First-principles data

formula & symmetry & observed & theory & thermal expansion along c at 300 K by a learned potential [10⁻⁶/K] \\
\hline
ilmenite-type magnesium titanate & - & linear thermal expansion coefficient 12.4 10⁻⁶/K (along c) & a learned potential, quasi-harmonic to first order, on a structure that the potential relaxed and DFT didn't & 10.2 \\
ScGe & Cmcm & - & a learned potential, quasi-harmonic to first order, on a structure that the potential relaxed and DFT didn't & 12.2 \\